Computed values

Tl8C4Te2SeS in R3m, No. 160 by GGA-PBEsol -> energy of mixing from Tl4C2TeSe and Tl4C2TeS in the R3m structure 0.022 meV/atom